compound & space group & theory & average volume per atom [A^3/atom] \\
\hline
intermetallic NbPtAu & Cmcm & SevenNet-l3i5 (machine-learned potential) & 17 \\
WMo3 & Fm-3m & MS-PBEl & 16 \\